Ru_Ti in L12 TiPt3 (1 in 8) was studied in PBEsol+DMFT, where its maximum PM-phase persistent d-shell moment equals 1.896 μ_B and its largest instantaneous d-shell magnetic moment equals 2.239 μ_B.
Within revTPSS, Hf4PtAu7Al4 intermetallic in #216 (far pair) is found to have a density of states within about 0.4 eV of the Fermi energy of 0.309 states/eV per atom.
The (100) face of copper niobium oxide CuNb2O6 in #2 (7.3 Å film) was studied in DFT-PBEsol (remark: not the ground state), where its VBM depth below vacuum equals 5.82 eV.
The (0001) surface of Y2Pt6Si in R-3m (5.8 Å film) was studied in r2SCAN+SOC, where its density of states within about 0.2 eV of the Fermi energy equals 0.533 states/eV per atom.
Sr4PbS5 in I4/m was studied in OFR2, where its directional harmonic mean hole mass ⟨1/mh*⟩⁻¹ equals 0.467 m0.
Within DFT-HSE06, Al2In2PAsSb2 in #38 is found to have a heat of formation of -0.33 eV per atom.
Mn3Fe4 intermetallic in #107 was studied in SevenNet-l3i5 (machine-learned potential), where its V/N equals 11.3 Å^3/atom.
Within HSEsol, the (010) face of Pd5Au4Ag2 intermetallic in #2 (14.5 Å film) is found to have a calculated band-gap energy of 0.00 eV.
Within PBEsol+SOC, P_Te (next to 6 Ca) in strontium calcium telluride SrCa2Te3 in #164 (16.7% P) (remark: doubtful: the moment doesn't fit the electron count, so bands are partly filled on this k-mesh) is found to have a net spin magnetisation per cell of 0.870 μ_B, a maximum spin magnetic moment on a single atom of 0.255 μ_B and a max. abs. orbital moment on a single atom of 0.004 μ_B.
a (100)-oriented α-YSF surface in #129 (3.7 Å film) was studied in DFT-r2SCAN, where its VBM depth below vacuum equals 6.72 eV.
Within DFT-r2SCAN, the (001) surface of CrPd4 in I4/m (7.7 Å film) (remark: not the ground state) is found to have a density of states within about 0.2 eV of the Fermi energy of 1.065 states/eV per atom, a spin polarization near the Fermi level of 64.04 % and a maximum spin magnetic moment on a single atom of 3.779 μ_B.
Within DFT-HSE06, the (11-20) face of SrNiCu2 intermetallic in #166 (4.1 Å film) is found to have an E_vac − EF of 3.65 eV.
Ni_Bi (q = 0) in LaNiBi intermetallic in #216 (24-atom cell, from the pure elements) was studied in DFT-PBEsol, where its formation energy E_f equals 3.38 eV.
Within DFT-HSE06, In3Al2P4As in #8 is found to have a calculated band-gap energy of 2.02 eV.
Within rVV10, a nanosheet of PtSSe in #12 (4 layers) is found to have an energy of cleavage of 0.52 J/m^2.
The (001) surface of Ta2NbMo8 in C2/m (20.5 Å film) was studied in DFT-PBEsol, where its E_surf equals 3.57 J/m^2.
Ti_i (q = 0) in titanium vanadium indium carbide TiVInC in #186 (32-atom cell) was studied in DFT-r2SCAN, where its maximum host-atom displacement Δr_max equals 0.645 angstrom.
Within EV93, the (100) face of magnesium mercury selenide MgHg2Se3 in #44 (4.3 Å film) is found to have a calculated minimum vertical band gap of 1.818 eV.
the palladium gold silicide Pd2AuSi4 in #166 was studied in DFT-r2SCAN, where its density of states within about 0.4 eV of the Fermi energy equals 0.298 states/eV per atom.
The (101) face of Ir2AuZn3 intermetallic in #123 (11.6 Å film) was studied in DFT-HSE06, where its density of states within about 0.2 eV of the Fermi energy equals 0.304 states/eV per atom.
Within PBEsol+DMFT, the manganese phosphide Mn3P in #63 (remark: not the ground state) is found to have a maximum PM-phase persistent d-shell moment of 3.098 μ_B and a largest instantaneous d-shell magnetic moment of 3.369 μ_B.
Within GAM, Sn6Ge5Si in #156 is found to have a density of states within about 0.4 eV of the Fermi energy of 0.162 states/eV per atom.
Ca5As4P4 in #12 was studied in DFT-HSE06, where its heat of formation equals -0.98 eV per atom.
A nanosheet of tantalum molybdenum rhenium selenide TaMoReSe6 was studied in r2SCAN+D3(BJ), where its VBM depth below vacuum equals 5.30 eV.